Simulation summary

| Crystal | Case | Functional | Remark | Ru 3d5/2 BE (vs. E<sub>F</sub>, one-point calibration to experiment) [eV] | Ruthenium 3d5/2 core-electron binding energy shift (ΔCEBE) from the same level in the substrate [eV] |
|---|---|---|---|---|---|
| Ru(0001) with a quarter monolayer of atomic oxygen adsorbed at hcp hollows in a (2×2) arrangement | surface Ru atom (bonded to O and 9 Ru, and to Cl of the adsorbate; 1.1 Å below the adsorbate-free surface's top heavy atom; one of 2 alike) beside reacted WOCl4 (split into Cl3OW (on O and Ru) and Cl (on Ru)), adsorbed at an areal density of 0.99/nm² | PBEsol ΔSCF on r²SCAN+rVV10 geometries | its lab check passed, but had no case like this; other products may be lower | 280.10 | 0.11 |